## Re2Os2Pt in P63/mmc
r²SCAN results
G-modulus: 197 GPa
modulus of elasticity in tension: 504 GPa

## ThCl2F2 in Pnma
r²SCAN+rVV10 results
G-modulus: 24 GPa
modulus of elasticity in tension: 62 GPa

## CsInP2 in P21
r²SCAN+rVV10 results
G-modulus: 15 GPa
modulus of elasticity in tension: 38 GPa

## LiPd in P-6m2
r²SCAN results
G-modulus: 36 GPa
modulus of elasticity in tension: 94 GPa

## chalcopyrite-type BeSiP2
GGA-PBE results
G-modulus: 71 GPa
modulus of elasticity in tension: 170 GPa

## WNi in I41/amd
r²SCAN results
G-modulus: 68 GPa
modulus of elasticity in tension: 188 GPa

## Pb3Ta2Sb2O13 in Cm
r²SCAN results
G-modulus: 85 GPa
modulus of elasticity in tension: 212 GPa

## KNb4O5F in P4/mmm
GGA-PBE results
G-modulus: 87 GPa
modulus of elasticity in tension: 217 GPa

## ScCoSi in Pnma
r²SCAN results
G-modulus: 90 GPa

## gurimite (Ba3V2O8)
r²SCAN results
G-modulus: 35 GPa
modulus of elasticity in tension: 92 GPa

## Ti2Ga2Al3Ge in C222
r²SCAN results
G-modulus: 96 GPa
modulus of elasticity in tension: 226 GPa

## EuRu2P2 in I4/mmm
r²SCAN results
G-modulus: 60.6 GPa
modulus of elasticity in tension: 149 GPa

## ReFeB in Pnma, no spin
r²SCAN results
G-modulus: 178 GPa
modulus of elasticity in tension: 462 GPa

## LiSrAs in P63/mmc, no spin
r²SCAN results
G-modulus: 36 GPa
modulus of elasticity in tension: 85 GPa

## La2ThTi2N6 in I4/mmm, no spin
r²SCAN results
G-modulus: 95 GPa
modulus of elasticity in tension: 242 GPa

## PaO2F in Pnma
r²SCAN results
G-modulus: 46 GPa
modulus of elasticity in tension: 126 GPa

## LuNiAl in P-62m
r²SCAN results
G-modulus: 40.3 GPa
modulus of elasticity in tension: 108 GPa

## LaB7C in P-3m1
r²SCAN results
G-modulus: 178 GPa
modulus of elasticity in tension: 405 GPa

## Li2ZrN2 in P-3m1
r²SCAN results
G-modulus: 122 GPa
modulus of elasticity in tension: 285 GPa

## TaBeB in P-6m2
r²SCAN results
G-modulus: 240 GPa
modulus of elasticity in tension: 547 GPa

## Lu3TlN in Pm-3m
r²SCAN results
G-modulus: 76 GPa
modulus of elasticity in tension: 184 GPa

## LiB5S2 in I422
GGA-PBE results
G-modulus: 59 GPa
modulus of elasticity in tension: 152 GPa

## LaPt2Si2 in P4/nmm, non-spin-polarized
r²SCAN results
G-modulus: 55 GPa
modulus of elasticity in tension: 146 GPa

## GdMgAg2 in Fm-3m
r²SCAN+rVV10 results
G-modulus: 14 GPa
modulus of elasticity in tension: 38 GPa